{"formula": "second intermediate in the aqueous cleavage of the Si-Ge bond of SiH2-Ge on an edge of a ten-atom cage cut from silicon and capped with H, as on a (100) face, with Si elsewhere (a cluster model of SiGe) by F⁻", "case": "3 further explicit waters, etchant at 1 mol/L, associative path; at this point: with the bond broken and a new group on the center", "xc": "ωB97M-V/SMD//B3LYP-D4", "Si-Ge Wiberg bond order (bond to the leaving group)": 0.07, "IAO-derived charge of the silicon center [e]": 0.88, "IAO partial charge of the leaving germanium atom [e]": -0.42, "Si-F Wiberg bond order (new bond)": 0.55}
{"formula": "second transition state in the aqueous oxidation of the Si-Ge bond of SiH(OH)2-GeH3 (a cluster model of SiGe) by H2O2 with HCl", "case": "3 further explicit waters, etchant at 1 mol/L, its parts already together, multistep oxidation; at this point: H transfer", "xc": "ωB97M-V/SMD//B3LYP-D4", "Si-Ge Wiberg bond order (bond to the leaving group)": 0.90, "IAO-derived charge of the silicon center [e]": 1.22, "IAO partial charge of the leaving germanium atom [e]": 0.15}
{"formula": "second transition state for cleavage of the Si–Ge bond in the SiGe cluster model SiH2(GeH3)-GeH3 by OH⁻ in water", "case": "1 further explicit water, etchant at 1 mol/L, associative path; at this point: Si-Ge breaks", "xc": "ωB97M-V/SMD//B3LYP-D4", "Si-Ge Wiberg bond order (bond to the leaving group)": 0.42, "IAO-derived charge of the silicon center [e]": 0.76, "IAO partial charge of the leaving germanium atom [e]": -0.19}
{"formula": "second transition state for Si–Ge bond cleavage in the SiGe cluster model SiH2(OH)-GeH3 by HF and H3O⁺ in aqueous solution", "case": "3 further explicit waters, etchant at 1 mol/L, its parts already together, associative path; at this point: Si-Ge breaks and 2 H transfers", "xc": "ωB97M-V/SMD//B3LYP-D4", "Si-Ge Wiberg bond order (bond to the leaving group)": 0.25, "IAO-derived charge of the silicon center [e]": 1.36, "IAO partial charge of the leaving germanium atom [e]": -0.34}
{"formula": "first intermediate in Si–Ge bond rupture by aqueous HF2⁻ attack on a SiH2(GeH3)–GeH3 cluster representing SiGe", "case": "4 further explicit waters, etchant at 1 mol/L, associative path; at this point: adduct", "xc": "ωB97M-V/SMD//B3LYP-D4", "Si-Ge Wiberg bond order (bond to the leaving group)": 0.76, "IAO-derived charge of the silicon center [e]": 0.60, "IAO partial charge of the leaving germanium atom [e]": 0.00, "Si-F Wiberg bond order (new bond)": 0.31}
{"formula": "first activated complex in the rupture of the Si-Ge bond of the SiGe model cluster Si(OH)F2-GeH3 by the F⁻ anion in aqueous medium", "case": "3 further explicit waters, etchant at 1 mol/L, associative path; at this point: Si-F forms", "xc": "ωB97M-V/SMD//B3LYP-D4", "Si-Ge Wiberg bond order (bond to the leaving group)": 0.91, "IAO-derived charge of the silicon center [e]": 1.65, "IAO partial charge of the leaving germanium atom [e]": 0.16, "WBI of the forming Si–F bond": 0.16}